Calculated properties

Cu3Sn (space group P63/mmc, #194), at 300 K by r2SCAN -> cubic forces at classical thermal displacements percent of harmonic 23, four phonon percent of heat carrying phonons scattering 14, tunnelling percent of conductivity 17
Cu2HgSnTe2S2 (space group C2, #5), at 300 K by r2SCAN+rVV10 -> cubic forces at classical thermal displacements percent of harmonic 24, four phonon percent of heat carrying phonons scattering 26, tunnelling percent of conductivity 4
HoAsSe (space group Pnma, #62), at 300 K by r2SCAN -> cubic forces at classical thermal displacements percent of harmonic 17, four phonon percent of heat carrying phonons scattering 9, tunnelling percent of conductivity 2
A15 V3Ir (space group Pm-3n), at 600 K by r2SCAN -> cubic forces at classical thermal displacements percent of harmonic 13, four phonon percent of heat carrying phonons scattering 7, tunnelling percent of conductivity 2
Zn2AlO2N (space group Cmc21, #36), at 600 K by r2SCAN -> cubic forces at classical thermal displacements percent of harmonic 24, four phonon percent of heat carrying phonons scattering 13, tunnelling percent of conductivity 3
CuPdP2O7 (space group C2/c, #15), at 300 K by r2SCAN -> cubic forces at classical thermal displacements percent of harmonic 13, four phonon percent of heat carrying phonons scattering 22, tunnelling percent of conductivity 6
Ca2Ti7O16 (space group R-3), at 300 K by r2SCAN -> cubic forces at classical thermal displacements percent of harmonic 12, four phonon percent of heat carrying phonons scattering 11, tunnelling percent of conductivity 39
CuNb(PO4)2 (space group P21/m, #11), at 300 K by r2SCAN -> cubic forces at classical thermal displacements percent of harmonic 13, four phonon percent of heat carrying phonons scattering 20, tunnelling percent of conductivity 9
BiMgVO5 (space group P21/c, #14), at 300 K by r2SCAN -> cubic forces at classical thermal displacements percent of harmonic 14, four phonon percent of heat carrying phonons scattering 7, tunnelling percent of conductivity 14
SrCaAl2Si2N6 (space group P1), at 600 K by r2SCAN -> cubic forces at classical thermal displacements percent of harmonic 18, four phonon percent of heat carrying phonons scattering 12, tunnelling percent of conductivity 11
MgV2O2F6 (space group P1, #1), at 300 K by r2SCAN+U -> cubic forces at classical thermal displacements percent of harmonic 18, four phonon percent of heat carrying phonons scattering 12, tunnelling percent of conductivity 11
Ge7Si9 (space group Pm), at 600 K by r2SCAN -> cubic forces at classical thermal displacements percent of harmonic 20, four phonon percent of heat carrying phonons scattering 11
suolunite (Ca2Si2O5(OH)2·H2O), at 300 K by r2SCAN -> cubic forces at classical thermal displacements percent of harmonic 16, four phonon percent of heat carrying phonons scattering 18, tunnelling percent of conductivity 38
SrCo6O11 (space group P63/mmc, #194), at 300 K by r2SCAN+U -> cubic forces at classical thermal displacements percent of harmonic 12, four phonon percent of heat carrying phonons scattering 5, tunnelling percent of conductivity 4
L12 Pt3Ag (space group Pm-3m), at 300 K by r2SCAN -> cubic forces at classical thermal displacements percent of harmonic 16, four phonon percent of heat carrying phonons scattering 9, tunnelling percent of conductivity 3
MgF2 (space group Pbcn), at 600 K by r2SCAN -> cubic forces at classical thermal displacements percent of harmonic 24, four phonon percent of heat carrying phonons scattering 13, tunnelling percent of conductivity 14
KLaGeS4 (space group P21), at 300 K by r2SCAN+rVV10 -> cubic forces at classical thermal displacements percent of harmonic 19, four phonon percent of heat carrying phonons scattering 10, tunnelling percent of conductivity 17
CaFeGaO4 (space group Cmcm), at 300 K by r2SCAN+U -> cubic forces at classical thermal displacements percent of harmonic 18, four phonon percent of heat carrying phonons scattering 5, tunnelling percent of conductivity 2
Mg2MnO4 (space group P4122), at 600 K by r2SCAN+U -> cubic forces at classical thermal displacements percent of harmonic 20, four phonon percent of heat carrying phonons scattering 5, tunnelling percent of conductivity 9
Ba3Hf2ZrO9 (space group P-3m1, #164), at 600 K by r2SCAN -> cubic forces at classical thermal displacements percent of harmonic 19, four phonon percent of heat carrying phonons scattering 26, tunnelling percent of conductivity 25
SrCaZnBi2 (space group Cmc21, #36), at 300 K by r2SCAN+rVV10 -> cubic forces at classical thermal displacements percent of harmonic 21, four phonon percent of heat carrying phonons scattering 11, tunnelling percent of conductivity 7
BiIn2Te4 (space group P4/nnc), at 300 K by r2SCAN+rVV10 -> cubic forces at classical thermal displacements percent of harmonic 20, four phonon percent of heat carrying phonons scattering 12, tunnelling percent of conductivity 6
BaPdF4 (space group I4/mcm), at 300 K by r2SCAN -> cubic forces at classical thermal displacements percent of harmonic 22, four phonon percent of heat carrying phonons scattering 21, tunnelling percent of conductivity 10
CdZnGe2As4 (space group I-4, #82), at 600 K by r2SCAN -> cubic forces at classical thermal displacements percent of harmonic 24, four phonon percent of heat carrying phonons scattering 18, tunnelling percent of conductivity 3